First-principles data

Pd₈Mn [I4/mmm, #139] was studied in DFT-r2SCAN, where its density equals 11.22 g/cm³, its energy above competing phases equals -8 meV/atom, its cohesive energy equals 4.19 eV/atom and its states at Fermi level equals 0.82 per eV per atom.

Within a learned potential, on a structure that the potential relaxed and DFT didn't, RhN3O6 [R-3] is found to have a volume by a learned potential, on a structure that it relaxed and DFT didn't of 11.13 Å³ per atom, a formation energy by a learned potential, on a structure that it relaxed and DFT didn't of -0.284 eV per atom and an energy above rivals by a learned potential, on a structure that it relaxed and DFT didn't of 57 meV per atom.

Within DFT-r2SCAN, Mo₂ZrO₅ [C2, #5] is found to have a density of 6.24 g/cm³, an energy above competing phases of 144 meV/atom, a cohesive energy of 6.34 eV/atom and a states at Fermi level of 0.15 per eV per atom.

KNiP2O7 [P21/c] was studied in DFT-r2SCAN, where its shear modulus equals 42 GPa and its Young's modulus equals 104 GPa.

RhSc₃B₂ [Pbcm, #57] was studied in DFT-r2SCAN, where its volume equals 15 Å³ per atom.

Hf₈N₇ [P3̄m1, #164] was studied in DFT-r2SCAN, where its volume equals 12 Å³ per atom.

Within optB86b-vdW, W₄Sb₂Se₁₁ [P1, #1] is found to have a density of 7.21 g/cm³ and an energy above competing phases of 58 meV/atom.

The (0001) surface of BC₃N [R3̄m, #166] (same facet, different termination) was studied in DFT-r2SCAN, where its surface energy equals 0.1 J/m².

Within r2SCAN+U, VInO₃ [R3c, #161] is found to have a largest atomic moment of 1.54 μB, a magnetisation of 0.41 T and a lead of parallel spins over the best other order of 3 meV per magnetic atom.

Within DFT-r2SCAN, Al₂MnScSi₂ [P6₃/mmc, #194] is found to have a density of 3.98 g/cm³, an energy above competing phases of 20 meV/atom, a cohesive energy of 4.41 eV/atom and a states at Fermi level of 0.25 per eV per atom.

Al₃GaO₆ [R3̄, #148] was studied in DFT-r2SCAN, where its energy of formation equals -3.0 eV per atom.

Within DFT-r2SCAN, VNiSi2 [Pbam] is found to have an energy of formation of -0.5 eV per atom.